NiAl(100) slab with one Zn atom substituted at the Ni site 4.3 Å below its Al-terminated surface / RPBE on rescaled rev-vdW-DF2 geometries (remark: the same calculation in rev-vdW-DF2 missed its lab check on pure metals; the clean slab may be magnetic) / substitution energy (Zn taken from solid Zn, Ni returned to ferromagnetic solid Ni) 1.55 eV
ZrSi2(021) slab with one Zn atom substituted at the Zr site 4.3 Å below its Si-terminated surface, lattice parameters c < a < b / RPBE on rescaled rev-vdW-DF2 geometries (remark: the same calculation in rev-vdW-DF2 missed its lab check on pure metals; not fully relaxed) / substitution energy (Zn taken from solid Zn, Zr returned to solid Zr) 4.23 eV / segregation energy (from the like site 4.6 Å deep, negative if this site is favored) 0.35 eV
Ag substituted for one Si atom 0.3 Å below the Si-terminated C49-TiSi2(021) surface, a < c < b axis convention / r2SCAN+rVV10 on rescaled rev-vdW-DF2 geometries (remark: the same calculation in rev-vdW-DF2 missed its lab check on pure metals; the real surface would probably be partly covered by its own adatoms) / substitution energy (Ag taken from solid Ag, Si returned to solid Si) 0.51 eV / segregation energy (from the like site 5.1 Å deep, negative if this site is favored) -0.90 eV
Zr-substituted hexagonal MoSi2(10-11) (one Mo site, 2.4 Å below the Si-terminated surface) / RPBE on rescaled rev-vdW-DF2 geometries (remark: the same calculation in rev-vdW-DF2 missed its lab check on pure metals) / substitution energy (Zr taken from solid Zr, Mo returned to solid Mo) 0.39 eV / segregation energy (from the like site 4.6 Å deep, negative if this site is favored) 0.15 eV